Computed values

β-BaZrP2O8 by SevenNet-l3i5 (machine-learned potential) => E_f -2.83 eV atom⁻¹
Sc2SeP (R-3m) by AM05 => E_f -1.66 eV atom⁻¹
ordered Rb0.5K1.5S (P-4m2) by HSE06 => E_f -1.11 eV atom⁻¹
CaAgBiO4 (I-4) by MACE-MPA-0 (machine-learned potential) => E_f -1.28 eV atom⁻¹
YTiRu2 (P4/mmm) by SCAN+rVV10 => E_f -0.58 eV atom⁻¹
baddeleyite-type NbNO (P2_1/c) by r2SCAN => E_f -1.99 eV atom⁻¹
RuPtAl2 (P4/mmm) by RPA@r²SCAN => E_f -0.96 eV atom⁻¹
La4RuIr (Cmmm) by r2SCAN => E_f -0.49 eV atom⁻¹
TiPtCuAl (F-43m) by AM05 => E_f -0.71 eV atom⁻¹
CuAgAl2C2O2Cl8 (P1) by HSE06+D3(BJ) => E_f -1.16 eV atom⁻¹
KCl2 (C2/m) by BEEF-vdW => E_f -1.47 eV atom⁻¹
Li2AgPS4 (I-42m) by MACE-MPA-0 (machine-learned potential) => E_f -0.69 eV atom⁻¹
Mg3HgO4 (C2/m) by LDA => E_f -2.15 eV atom⁻¹
Pb3S2Te (P-3m1) by r2SCAN => E_f -0.61 eV atom⁻¹
Ca2IrH5 (I4mm) by SCAN (remark: doubtful: it includes the strain energy of another functional's geometry) => E_f -0.74 eV atom⁻¹
KAg2AsCl6 (R-3) by r2SCAN => E_f -1.00 eV atom⁻¹
TaNi2P2 (P-3m1) by r²SCAN+rVV10 => E_f -0.69 eV atom⁻¹
ZnBi2SnO6 (R3) by r2SCAN => E_f -1.49 eV atom⁻¹
ZnIn2Cl4 (C2/m) by LDA (remark: doubtful: it includes the strain energy of another functional's geometry) => E_f -1.04 eV atom⁻¹
TaRuVN3 (P3) by PET-OMat-S (machine-learned potential) => E_f -0.54 eV atom⁻¹
MgBiSe2Br (C2/m) by r²SCAN+D4 (remark: doubtful: it includes the strain energy of another functional's geometry) => E_f -1.09 eV atom⁻¹
IrCu2Ga (P4/mmm) by RPA@r²SCAN => E_f -0.23 eV atom⁻¹
ordered Hf0.25Zr0.75B (Cm) by MACE-MPA-0 (machine-learned potential) => E_f -0.71 eV atom⁻¹
InAg2Sb (Pmmm) by OFR2 (remark: doubtful: it relaxed to a cell whose proportions differ from the given one's by over 8%) => E_f 0.13 eV atom⁻¹
BiTe2 (C2/m) by HSE06 => E_f -0.16 eV atom⁻¹
RbPbSbCl6 (P312) by PBEsol => E_f -1.27 eV atom⁻¹
KCaP (P4/nmm) by PBEsol => E_f -0.80 eV atom⁻¹
Ca6Mg2Cu3Ag (I4mm) by PET-OMat-S (machine-learned potential) => E_f -0.09 eV atom⁻¹
Y4GaSi3 (Cm) by LDA => E_f -0.90 eV atom⁻¹
LaMg6In2 (P4/mmm) by r2SCAN => E_f -0.24 eV atom⁻¹
CaMgAsH (P4/nmm) by LDA+SOC => E_f -0.85 eV atom⁻¹
CaBeSi2N4 (I-4) by PBEsol => E_f -1.10 eV atom⁻¹